Computed values

formula	symmetry	system	method	remark	result
initially bare α-MoO3(010), after adsorbing 5.4 HF per nm²	-	reaction HF(g) → HF(surface, split or whole), 1.29 nm² cell	RPBE//r2SCAN+rVV10	not checked against measurements; a rebuilt layer, which a real surface needn't reach; the slab may be too thin	mean ΔE_rxn from zero up to this coverage -0.30 eV; mean reaction energy between 3.1 nm⁻² and this coverage -0.52 eV
hydroxylated (1̄11) surface of monoclinic ZrO₂ with 4.5 bridging OH groups per nm²	-	Cl atom (bonded to Al, and to Zr of the surface; accepting an H bond from O) of intact adsorbed AlMe2Cl, coverage 0.75 per nm²	r2SCAN ΔSCF on r2SCAN+rVV10 geometries	its lab check passed, but had no case like this; partly dissociated, with a bond stretched by over 18%; a bond of the surface opens	EB(Cl 2p3/2) (adsorbate-free surface E_vac = 0, calibrated to one experimental line) 202.70 eV
monoclinic HfO2	P21/c	Si on Hf's site next to W on Hf's site, charge +1, spin 1/2, about C1 symmetry, nucleus: O with 1 W at 2.00 Å and 2 Hf at 2.07 to 2.15 Å, 2.0 Å from the atom with the most spin	PBEsol on HSE06 geometries	-	isotropic ¹⁷O hyperfine constant A_iso 2.14 MHz; A_dip(¹⁷O) (A∥ = A_iso + 2A_dip) -4.98 MHz; ¹⁷O CQ -2.72 MHz; Voronoi spin population of the atom 0.045 electrons
gaseous CFClBrI	-	name: bromochlorofluoroiodomethane	binary-encounter-Bethe (BEB) theory on G0W0 levels//ωB97X-D3(BJ)	not checked against measurements	rate coefficient for ionization by electron impact (Maxwell–Boltzmann distribution, k_BT_e = 2 eV) 4.5e-16 m³/s; rate coefficient for ionization by electron impact (Maxwell–Boltzmann distribution, k_BT_e = 3 eV) 3.7e-15 m³/s; rate coefficient for ionization by electron impact (Maxwell–Boltzmann distribution, k_BT_e = 5 eV) 2.3e-14 m³/s; rate coefficient for ionization by electron impact (Maxwell–Boltzmann distribution, k_BT_e = 10 eV) 1.1e-13 m³/s
gaseous ZnMe(NSi2H6)	-	name: (disilylamido)(methyl)zinc	G0W0@ωB97X-D3(BJ)//ωB97X-D3(BJ)	not checked against measurements	binding energy of the occupied level numbered 2 from the HOMO, degenerate sets counted once 10.6 eV; binding energy of the occupied level numbered 3 from the HOMO, degenerate sets counted once 11.5 eV; binding energy of the occupied level numbered 4 from the HOMO, degenerate sets counted once 12.1 eV; binding energy of the occupied level numbered 5 from the HOMO, degenerate sets counted once 12.2 eV; binding energy of the occupied level numbered 6 from the HOMO, degenerate sets counted once 13.1 eV; binding energy of the occupied level numbered 7 from the HOMO, degenerate sets counted once 13.2 eV
cubic diamond (C)	-	defect pair of a substitutional Al dopant and a substitutional Sn dopant (Al_C–Sn_C), charge 0, spin 1/2, about Cs symmetry, nucleus: C with 2 C at 1.45 Å, 1 Al at 1.76 Å and 1 Sn at 2.13 Å, with the most spin	DD-PBE0 on HSE06 geometries	-	¹³C isotropic hyperfine parameter a_iso 121 MHz; anisotropic ¹³C HFC A_aniso (A∥ = A_iso + 2A_aniso) 44.4 MHz; Voronoi spin population of the atom 0.378 electrons
amorphous ternary oxide containing indium and gallium in a mole ratio of 1 to 1	-	Ga atom (neighbours O at 1.85, 1.86, 1.86, 2.04 and 2.15 Å; nearest metal Ga at 2.94 Å; 2.53 Å from the defect) at interstitial H (charge +1; as a hydroxyl; nearest metals Ga at 2.5 Å, In at 2.6 Å, In at 2.9 Å, Ga at 3.1 Å and Ga at 3.2 Å)	LAK on r2SCAN geometries	such values missed their lab check; a learned potential made the glass	⁷¹Ga quadrupolar coupling constant C_Q 23.8 MHz; asymmetry parameter η of the electric field gradient tensor 0.73
amorphous ternary oxide containing indium and gallium in a mole ratio of 2 to 1	-	O atom (bonded to 3 In and 1 Ga; 2.87 Å from the defect) at an O vacancy with one H 4.3 Å away (charge -1; as H on metal; the missing O was bonded to 2 In and 1 Ga; the metals nearest to the vacant site are In at 1.8 Å, In at 2.0 Å, In at 2.2 Å, In at 2.3 Å and In at 3.8 Å)	DFT (r2SCAN)	such values missed their lab check; a learned potential made the glass; it may ionize in a larger cell; metals trap two of the electrons, and in HSE06 such forms are almost never as stable as charge +1	¹⁷O C_Q 3.91 MHz; asymmetry parameter η of the electric field gradient tensor 0.17
O on N's site with added H near the interface of pseudomorphic Al0.25Ga0.75N on GaN(0001)	-	3.4 Å into the Al0.25Ga0.75N from interface 1, the Ga face, (0001), of GaN against Al0.25Ga0.75N	DFT (r2SCAN)	one site in one model; one charge is only metastable; its depth differs with its charge; the same calculation in HSE06 missed its lab check	+2/+1 trap level above the GaN valence band edge 2.72 eV
cubic Mo	#229	decohesion at a (100) layer of platinum atoms substituting for molybdenum, 2.52 Pt per nm² or 1 per 4 primitive cells of the plane, neutral cell, cut between atomic planes 1.58 Å apart	DFT (r2SCAN)	r2SCAN probably overstates the clean faces' magnetism	energy per unit area to pull the two halves far apart without relaxation 6.672 J/m2
hydroxylated (101) face of α-cristobalite SiO₂ with 4.9 OH nm⁻² present as single silanols	-	band of the C-C stretch of CH bonded to two C and Ru (the lower in wavenumber of 2 such; one mode per cell) at the reacting site before the step O-Ru(C5H5)* + H2O → O-Ru(OH)* + CpH (earlier: RuCp2 binds at O-H and loses Cp as CpH), 1.6 nm² cell	rev-vdW-DF2	not checked against measurements	IR band intensity per simulation cell (electric field along the surface normal) 5.0 km/mol
5-layer stack of H-MoTe2 in AbA BcB CaC AbA CaC stacking	-	sites lettered from the bottom, anions in capitals	rev-vdW-DF2 with spin-orbit coupling	not checked against measurements	conduction band minimum at 0.63 of the way along Γ–K relative to the top vacuum level -4.175 eV; proportion of the conduction-band-edge state localised in layer 1 from the bottom 28 %; proportion of the conduction-band-edge state localised in layer 2 from the bottom 40 %; proportion of the conduction-band-edge state localised in layer 3 from the bottom 22 %; proportion of the conduction-band-edge state localised in layer 4 from the bottom 7 %; proportion of the conduction-band-edge state localised in layer 5 from the bottom 2 %
reaction Ru(acac)2(CO)2* → Ru(acac)2(CO)* + CO* on Ru(0001) precovered with 5.7 NH per nm²	-	1.59 nm² cell, acac: acetylacetonate	RPBE//rev-vdW-DF2	the reactant is unbound in this method, so this means little	ETS − EIS, with the adsorbed reactant as initial state 0.31 eV
AlN	-	defect pair of a Mg-on-Al substitution and a Zn-on-Al substitution (Mg_Al–Zn_Al), charge +1, spin 3/2, about C1 symmetry, nucleus: N with 3 Al at 1.89 to 1.92 Å and 1 Zn at 2.07 Å, 6.12 Å from the atom with the most spin	hybrid DFT (HSE06)	the ground state is unsure	¹⁴N A-tensor eigenvalue of smallest magnitude -2.79 MHz; intermediate-magnitude principal value of the ¹⁴N hyperfine tensor -3.53 MHz; ¹⁴N hyperfine A-tensor eigenvalue with the largest absolute value 20.9 MHz; core contribution to A_iso(¹⁴N) -8.33 MHz
amorphous phase of In-Ga-Zn-O with 1:1:2 cation stoichiometry	-	Zn atom (bonded to 4 O at 1.91 to 2.13 Å), defect-free, quenched sample 8	r2SCAN with semicore states	such values missed their lab check; a learned potential made the glass	QCC C_Q for Zn-67 25.4 MHz
amorphous Ga-Zn oxide (Ga:Zn = 1:2)	-	Zn atom (bonded to 4 O; 3.20 Å from the defect) at an O vacancy holding one H (charge +1; as H on metal; the missing O was bonded to 2 Ga and 1 Zn; nearest metals Ga at 2.1 Å, Zn at 2.3 Å, Ga at 2.4 Å, Ga at 3.0 Å and Zn at 3.2 Å)	LAK on r2SCAN geometries	such values missed their lab check; a learned potential made the glass; includes a lasting rearrangement of the glass	QCC C_Q for Zn-67 -11.5 MHz
diffusion of subsurface F toward the Sc-terminated ScSi(010) surface	-	axes c < a < b, 1.7 F atoms/nm², from its most stable site up to 2.15 Å deep to that on the surface	r2SCAN+rVV10 + harmonic transition-state theory on rescaled rev-vdW-DF2 geometries and vibrations	not checked against measurements; run without spin, though it may be magnetic; metastable, as a structure with a displaced host atom lies lower; a lower minimum on the inner side makes the barrier from there higher; the saddle leads to a state with a displaced host atom	log₁₀ rate constant (s⁻¹) at 200 °C 10.0; log₁₀ rate constant (s⁻¹) at 300 °C 10.5; log₁₀ rate constant (s⁻¹) at 400 °C 10.8
InGaZnO4	P2/m	interstitial O next to interstitial O, with its cations ordered, net spin 1 μB at charge +1 and 0 μB at charge 0	hybrid DFT (HSE06)	one charge is never the lowest (negative U); the pair isn't bound at some charges; such values missed their lab check	structural relaxation energy of the q = 0 state from the atomic positions of the q = +1 state 1.76 eV
Al(CH₃CH(CH₂)CH₃)2Cl* on RuAl(110) with mixed Al/Ru termination	-	-	optB88-vdW//rev-vdW-DF2	the same calculation in rev-vdW-DF2 missed its lab check	surface binding energy of the adsorbate, Eb (negative if bound) -2.60 eV; E_f (vs. Al(s), CH₄(g), HCl(g), H₂(g)) 1.17 eV
amorphous ternary oxide containing indium and zinc in a mole ratio of 1 to 3	-	O atom (bonded to 1 In and 3 Zn; 3.35 Å from the defect) at interstitial H (charge +1; as a hydroxyl; nearest metals Zn at 2.4 Å, In at 2.5 Å, Zn at 2.5 Å, In at 2.6 Å and Zn at 3.0 Å)	DFT (r2SCAN)	not checked against measurements; a learned potential made the glass; without the cell's charged background, about 0.2 eV higher per unit of positive charge; with the core hole its sign may differ	O 1s binding energy shift in the initial-state approximation, relative to the O mean in the pristine film 0.05 eV; initial-state ΔBE(O 1s) vs. the same atom without the defect 0.01 eV
β-Si₃N₄(0001) functionalized with NH₂ at 6.0/nm² and NH at 6.0/nm²	-	band of the scissor of NH2 bonded to Si (the lower in wavenumber of 2 such; one mode per cell) at the reacting site after the step N-H* + N-Hf(NH2)3* → (N)2Hf(NH2)2* + NH3 (earlier: HfCl4 binds at N-H and loses Cl as HCl, then NH3 replaces the grafted group's Cl with NH2, releasing HCl (three times)), 1.5 nm² cell	r2SCAN+rVV10	not checked against measurements; the product may have lower forms	IR band intensity per simulation cell (electric field along the surface normal) 19 km/mol
SiH₂I₂* → SiH₂I* + I* on Si-terminated NbSi₂(101̄2) with 5.2 I nm⁻² preadsorbed	-	1.53 nm² cell	harmonic transition-state theory on optB88-vdW//rev-vdW-DF2	the same calculation in rev-vdW-DF2 missed its lab check on clean surfaces' barriers; a lower path, on which other bonds change too, may exist	log10 of the reactive sticking coefficient at 300 °C, neglecting site blocking by the layer -8.3
c-BN	-	Ag-on-B substitution (Ag_B)	DD-RSH-CAM	this charge state isn't settled	shortest Ag–N separation, defect charge -2 1.94 angstrom; Ag off-site displacement, q = -2 0.01 angstrom
bare Ge(100), with buckled dimers (p(2×2))	-	Hf atom (bonded to 4 I, and to Ge of the surface) of intact adsorbed HfI4, coverage 0.78 per nm²	r2SCAN on r2SCAN+rVV10 geometries	-	ground-state Bader charge of Hf 1.85 e